[WC] Bi2Se2ICl (space group Pmn21) (remark: doubtful: it includes the strain energy of another functional's geometry): ΔE_mix vs. Pnma BiSeI and Pnma BiSeCl = 16.80 meV per atom